Computed values

## Bi2 Pt3 in Ibam
r2SCAN meta-GGA results
NN Pt–Bi separation: 2.70 angstrom
nearest-neighbour spacing d(Pt–Pt): 2.74 angstrom

## Au1 Ca4 Pt1 in P4/mmm
r2SCAN meta-GGA results
NN Ca–Pt separation: 3.03 angstrom
NN Ca–Au separation: 3.09 angstrom

## Br1 I1 Nb2 Se2 in Imm2
r²SCAN+rVV10 results
NN Nb–Se separation: 2.50 angstrom
NN Nb–Br separation: 2.83 angstrom
NN Nb–I separation: 3.01 angstrom

## Na2 O6 Pd1 Se2 in C2/m
r2SCAN meta-GGA results
NN Se–O separation: 1.65 angstrom
NN Pd–O separation: 2.02 angstrom
NN Na–O separation: 2.28 angstrom

## Cs1 Pr1 Se4 Ti1 in P21/m
r²SCAN+rVV10 results
NN Ti–Se separation: 2.35 angstrom
NN Pr–Se separation: 3.03 angstrom
NN Cs–Se separation: 3.53 angstrom

## Br1 Cl5 Hf1 Rb2 in I4mm
r²SCAN+rVV10 results
NN Hf–Cl separation: 2.45 angstrom
NN Hf–Br separation: 2.62 angstrom
NN Rb–Br separation: 3.57 angstrom

## LaRhPtAl5 in Imm2
r2SCAN meta-GGA results
NN Rh–Al separation: 2.34 angstrom
NN Pt–Al separation: 2.39 angstrom
NN La–Pt separation: 3.30 angstrom

## Ba8 N1 S3 Se3 in R-3m
r²SCAN+rVV10 results
NN Ba–N separation: 2.89 angstrom
NN Ba–S separation: 3.18 angstrom
NN Ba–Se separation: 3.25 angstrom